We ran r2SCAN on cubic Sr2RuTaO6 (No. 225) and found that its mean spins with what they induce (Ru) is 1 μB.
We ran r2SCAN on LaRh2Cu4 (I4/mmm) and found that its mean spins with what they induce (Rh) is 0.65 μB.
We ran r2SCAN on Ba3Ta2MoO9 (P-3m1) and found that its mean spins with what they induce (Mo) is 1.99 μB.
When tetragonal V5Cr4Fe (No. 123) is calculated with r2SCAN, the mean spins with what they induce (Fe) is 1.99 μB.